[G0W0@HSE06] MoV3O6 in R-3, start: HSE06: G0W0 quasiparticle band gap with an HSE06 starting point = 1.86 eV, minimum direct quasiparticle gap within a single spin channel (G_0W_0, HSE06 starting point) = 1.86 eV, spin splitting of the conduction band edge (HSE06+G0W0) = 0.00 eV, VBM spin splitting (G0W0, HSE06 starting point) = 0.00 eV
[G0W0@HSE06] Mn3Li2F8 in R-3m, start: HSE06: G0W0 quasiparticle band gap with an HSE06 starting point = 7.28 eV, minimum direct quasiparticle gap within a single spin channel (G_0W_0, HSE06 starting point) = 7.28 eV, spin splitting of the conduction band edge (HSE06+G0W0) = 0.62 eV, VBM spin splitting (G0W0, HSE06 starting point) = 3.24 eV
[G0W0@HSE06] VAlO3 in R3c, start: HSE06: G0W0 quasiparticle band gap with an HSE06 starting point = 3.61 eV, minimum direct quasiparticle gap within a single spin channel (G_0W_0, HSE06 starting point) = 3.61 eV, spin splitting of the conduction band edge (HSE06+G0W0) = 1.02 eV, VBM spin splitting (G0W0, HSE06 starting point) = 2.67 eV
[G0W0@HSE06] MgTiVO4 in Imma, start: HSE06: G0W0 quasiparticle band gap with an HSE06 starting point = 2.28 eV, minimum direct quasiparticle gap within a single spin channel (G_0W_0, HSE06 starting point) = 2.39 eV, spin splitting of the conduction band edge (HSE06+G0W0) = 0.04 eV, VBM spin splitting (G0W0, HSE06 starting point) = 4.43 eV